First-principles data

CuAu-ordered Ga$_{0.5}$Al$_{0.5}$N [P$\bar{4}$m2], at 6 GPa | HSE06+BSE | BSE refractive index at 589 nm 2.319
CdB$_{2}$SiO$_{6}$ [R$\bar{3}$] | G0W0+BSE | BSE refractive index at 589 nm 1.805
BaGaAlSe$_{4}$ [P4/nbm], -1.5% biaxial strain in the (001) plane | HSE06+BSE | BSE refractive index at 589 nm 2.623
AlB$_{2}$N$_{3}$ [Imm2], +2% biaxial strain in the (010) plane, other dimensions held | HSE06+BSE | BSE refractive index at 589 nm 2.218
AlB$_{3}$N$_{4}$ [P$\bar{4}$3m], +3% uniaxial strain along [111], other dimensions held | HSE06+BSE | BSE refractive index at 589 nm 2.160
Y$_{2}$ScAlO$_{6}$ [C2/m] | HSE06+BSE | BSE refractive index at 589 nm 2.146
BeZnSe$_{2}$ [P3m1], -4.5% uniaxial strain along [0001] | HSE06+BSE | BSE refractive index at 589 nm 2.690
YAlN$_{2}$ [C2/m] | HSE06+BSE | BSE refractive index at 589 nm 2.516
ilmenite-type magnesium metagermanate, -1% uniaxial strain along [0001] | HSE06+BSE | BSE refractive index at 589 nm 1.906 [experiment: unstrained MgGeO3 (phase not stated): refractive index 1.759 (at 589 nm, greatest principal value)]
GaAl3N4 [P-4m2] | G0W0+BSE | BSE refractive index at 589 nm 2.237
AlBN$_{2}$ [P3m1], at 4 GPa | HSE06+BSE | BSE refractive index at 589 nm 2.262
zinc-blende BP [F-43m], +4.5% shear strain between [001] and [110] | HSE06+BSE | BSE refractive index at 589 nm 3.227 [experiment: unstrained BP (F-43m): refractive index 3.34 (at 458 nm, 298 K, Brewster angle)]